Computed values

Calculations on Ag3Cu2Cl5 (C2/m, #12) (biaxially strained by -3% in the (010) plane, cell otherwise fixed) with DFT (PBEsol) yield a ΔE vs. the undeformed cell of 7.519 meV atom⁻¹.